{"compound": "(001)-oriented tetragonal CrBr2 surface", "space_group": "P42/mnm", "system": "9.4 Å thick layer", "method": "PBEsol+U", "maximum local spin moment [μ_B]": 3.846}
{"compound": "orthorhombic CoC4N2H4Cl2", "space_group": "Cmmm", "system": "2D sheet, 2-layer slab", "method": "r²SCAN", "maximum local spin moment [μ_B]": 2.594}
{"compound": "monoclinic CuGeO3", "space_group": "C2/m", "system": "2D sheet, 1 layer thick", "method": "LDA", "remark": "not the ground state", "maximum local spin moment [μ_B]": 0.590}
{"compound": "triclinic PbBi3Fe3TiO12", "space_group": "P1", "method": "r²SCAN", "remark": "not the ground state", "maximum local spin moment [μ_B]": 3.855}